Q: What does hybrid DFT (HSE06) give for a neutral Ta interstitial in TaNb4VC3 [P3m1] (36-atom cell)?
A: The density of states within about 0.4 eV of the Fermi level is 0.338 states/eV per atom.